{"formula": "IrPt3Si4", "sg": "Pm", "xc": "PET-OMat-S (machine-learned potential)", "bulk modulus K [GPa]": 187}
{"formula": "AsInNSb", "sg": "P3m1", "xc": "PBE", "bulk modulus K [GPa]": 63}